Na2B8O13 (P21/c)
functional: vdW-DF2
calculated energy gap: 5.25 eV